DFT results

MnVO4 (P21/c), +0.8% biaxial strain in the (010) plane by DFT (PBE) -> net magnetic moment 0.67 μB/atom
BaFe2P2O8 (P-1, no. 2) by DFT (PBE) -> net magnetic moment 0.62 μB/atom
MnRu2NiAl4 (Cmmm, no. 65) by PW91 -> net magnetic moment 0.25 μB/atom
Li4MnNi3O8 (R-3m, no. 166) by PBE+U -> net magnetic moment 0.44 μB/atom
LiNiP2O7 (C2, no. 5), +1.6% biaxial strain in the (100) plane by AM05 -> net magnetic moment 0.10 μB/atom
Zr3VN4 (Pm-3m, no. 221), +1% biaxial strain in the (001) plane, other dimensions held by DFT (PBE) -> net magnetic moment 0.00 μB/atom
Tl6VO5 (I4mm, no. 107) by DFT (r2SCAN) -> net magnetic moment 0.00 μB/atom
CoO (R3m, no. 160), -1% biaxial strain in the (0001) plane by DFT (PBEsol) (remark: doubtful: the cell's symmetry or starting geometry may have kept it from a lower structure) -> net magnetic moment 0.00 μB/atom
La2TiFeO6 (P4/mmm) by PBE+U -> net magnetic moment 0.42 μB/atom
LaFeCu4Sn (Pnma) by DFT (PBE) -> net magnetic moment 0.00 μB/atom
Ca2Nb3Co8Ni6 (R-3m, no. 166) by DFT (PBE) -> net magnetic moment 0.47 μB/atom
FeCuIr4Se8 (F-43m, no. 216), +1% uniaxial strain along [001] by DFT-LDA (remark: not the ground state) -> net magnetic moment 0.28 μB/atom
NaHgNiF6 (P-31c) by DFT (r2SCAN) -> net magnetic moment 0.00 μB/atom
YVO3 (Imma, no. 74), +2% uniaxial strain along [010] by DFT (PBE) -> net magnetic moment 0.40 μB/atom
Cu2Cr2PAs (P4mm) by DFT-LDA -> net magnetic moment 0.03 μB/atom
Hf6Ni7Ga16 (Fm-3m, no. 225) by DFT (PBE) -> net magnetic moment 0.00 μB/atom